Simulation summary

At the HSE level, Ag4AlGa3S8 (space group C2) shows a mixing energy relative to AgGaS2 and AgAlS2 in the I-42d structure of 0.597 meV/atom.